Calculated properties

- Y3Ge2Te (space group Pmmn): r2SCAN net spin moment 0.00 μB per atom